* decomposition of surface-bound PH3 to surface-bound PH2 and hydrogen adatom on Ru(0001): optB88-vdW//rev-vdW-DF2 (remark: not checked against measurements) surface reaction energy ΔE, each adsorbate in its own cell -0.98 eV
* decomposition of surface-bound CH3NCH2 to surface-bound CH3NCH and hydrogen adatom on Rh(111): optB88-vdW//rev-vdW-DF2 (remark: not checked against measurements) surface reaction energy ΔE, each adsorbate in its own cell -0.18 eV
* bare molybdenum(110), reaction MoO2Cl2 → MoO2Cl* + Cl* at a full inhibitor layer of benzenethiol (bound by PhSH → C6H5* + S* + ½ H2; 2.0 per nm²), 1.54 nm² cell: optB88-vdW//r2SCAN+rVV10 (remark: not checked against measurements; other bonds change too) reaction energy to the adsorbed products, relative to the separated reactants -3.39 eV
* NH2/NH-terminated amorphous Si3N4 (4.3 NH2/nm², 4.3 NH/nm²), reaction WF6 → WF5* + F* at a full inhibitor layer of acetylacetone (enol) (bound by Hacac + NH2* → C5H7O2* + NH3; 3.4 per nm²), 1.16 nm² cell: HSE06-D3(BJ)//r2SCAN+rVV10 (remark: not checked against measurements; its edge-sharing tetrahedra may be unusually reactive; one patch of a glass that a learned potential made; the slab has a lower form) reaction energy to the adsorbed products, relative to the separated reactants 0.26 eV